According to LAK on r²SCAN geometries, an O atom (bonded to 1 In, 2 Ga and 1 Zn; 2.79 Å from the defect) at interstitial H (charge +1; as a hydroxyl; nearest metals Ga at 2.5 Å, Zn at 2.7 Å, Zn at 2.7 Å, In at 2.8 Å and Zn at 2.8 Å) in amorphous InGaZnO4 (cooled at 3 K/ps) (remark: such values missed their lab check; a learned potential made the glass) has a ¹⁷O quadrupole coupling constant (C_Q) of -1.81 MHz.